In experiments on MgSe (NaCl type (B1), Fm-3m), the formation enthalpy is -272 kJ/mol (298 K). r²SCAN gives magnesium selenide (MgSe) (P4₂/mnm) a formation enthalpy of -1.45 eV atom⁻¹. r²SCAN gives PdCd2Cu2Au2 (Pm) (2 + 2 superlattice) a formation enthalpy of -0.09 eV atom⁻¹. MACE-MPA-0 (machine-learned potential) gives Pd₄Ag₂ZnHg intermetallic (P4/mmm) (superlattice with 1/1 periodicity) a formation enthalpy of -0.21 eV atom⁻¹. PBEsol predicts that TiGaRuIr intermetallic (R3̄m) (superlattice with 2/2 periodicity) has a formation enthalpy of -0.72 eV atom⁻¹. r²SCAN predicts that lanthanum lutetium oxide (LaLuO₃) (P2/c) (superlattice with 2/2 periodicity) has a formation enthalpy of -3.71 eV atom⁻¹. PET-OMAD-S (machine-learned potential) gives InRbAsH (P6₃mc) a formation enthalpy of -0.33 eV atom⁻¹. PET-OMat-S (machine-learned potential) gives Pb₃Sn₃SeSTe₄ (Pm) (superlattice with 1/1 periodicity) a formation enthalpy of -0.39 eV atom⁻¹. PET-OMat-S (machine-learned potential) gives wurtzite-derived Mg₂SbN₃ a formation enthalpy of -0.42 eV atom⁻¹. PET-MAD-S 1.6 (machine-learned potential) gives barium strontium copper germanide (BaSrCu₂Ge₄) (C2/m) (superlattice with 2/2 periodicity) a formation enthalpy of -0.46 eV atom⁻¹. AM05 gives Cu₂Ni₂Sr₂SiGe (P3m1) (superlattice with 1/1 periodicity) (remark: doubtful: it includes the strain energy of another functional's geometry) a formation enthalpy of -0.35 eV atom⁻¹. LDA predicts that cadmium tantalum nitride (Cd₂TaN₃) (Cmc2₁) (remark: doubtful: it includes the strain energy of another functional's geometry) has a formation enthalpy of -0.68 eV atom⁻¹. PET-OMAD-S (machine-learned potential) predicts that Ba6S5 (C2/m) has a formation enthalpy of -1.88 eV atom⁻¹. HSE06 gives HfCrCN (Pmma) (superlattice with 2/2 periodicity) (remark: doubtful: it includes the strain energy of another functional's geometry) a formation enthalpy of -0.78 eV atom⁻¹. LAK predicts that tungsten germanide (W₃Ge) (Pm3̄n) has a formation enthalpy of 0.19 eV atom⁻¹. OFR2 gives MoP2 (Cmc21) (remark: doubtful: it includes the strain energy of another functional's geometry) a formation enthalpy of -0.55 eV atom⁻¹. As measured, GaAgS2 (I-42d) has a formation enthalpy of -302.8 kJ/mol (298 K, EMF). HSE06 gives chalcopyrite GaAgS₂ (I4̄2d) a formation enthalpy of -0.63 eV atom⁻¹. r²SCAN predicts that TaNbZn₄Tl₂ intermetallic (P4/mmm) (superlattice with 1/1 periodicity) has a formation enthalpy of 0.15 eV atom⁻¹. PBEsol gives Nb2Mo2C3 (R-3m) (2 + 2 superlattice) a formation enthalpy of -0.25 eV atom⁻¹. RPA@r2SCAN predicts that LaNiCu₂ intermetallic (R3m) has a formation enthalpy of -0.17 eV atom⁻¹. PET-OMat-S (machine-learned potential) gives FeCoPt₂ intermetallic (Pmm2) a formation enthalpy of -0.17 eV atom⁻¹. PBEsol gives A15 Nb₃Te a formation enthalpy of -0.25 eV atom⁻¹. LAK gives Cu₂As₂SeS (Pmc2₁) (superlattice with 1/1 periodicity) (remark: doubtful: it includes the strain energy of another functional's geometry) a formation enthalpy of -0.24 eV atom⁻¹. PET-OMat-S (machine-learned potential) gives Ba₃PtPd₄Au₄ intermetallic (P2) (superlattice with 2/2 periodicity) a formation enthalpy of -0.58 eV atom⁻¹. PET-OMat-S (machine-learned potential) gives Cd₄CoCu₃ intermetallic (P4/mmm) a formation enthalpy of 0.14 eV atom⁻¹. HSE06 predicts that TiWMoCo intermetallic (Imm2) has a formation enthalpy of -0.03 eV atom⁻¹. PBEsol gives Co₂Ir₂SiGe (P4/nmm) (superlattice with 2/2 periodicity) a formation enthalpy of -0.27 eV atom⁻¹. PET-MAD-S 1.6 (machine-learned potential) gives Cu₂HgSbSe₄ (I4̄2m) a formation enthalpy of -0.18 eV atom⁻¹. PET-MAD-S 1.6 (machine-learned potential) gives Sr2MgZnN (P4/mmm) a formation enthalpy of -0.45 eV atom⁻¹. PET-OMat-S (machine-learned potential) gives GaAlCu₂Co₂Ru₂ (P4mm) (superlattice with 2/2 periodicity) a formation enthalpy of -0.01 eV atom⁻¹. HSE06 gives barium magnesium antimonide (BaMg₂Sb₂) (I4/mmm) a formation enthalpy of -0.88 eV atom⁻¹. r2SCAN+D3(BJ) gives Cs₂CAs₂ (C2/m) a formation enthalpy of -0.15 eV atom⁻¹. MACE-MPA-0 (machine-learned potential) predicts that LaBrClI (P1̄) (superlattice with 2/2 periodicity) has a formation enthalpy of -2.16 eV atom⁻¹.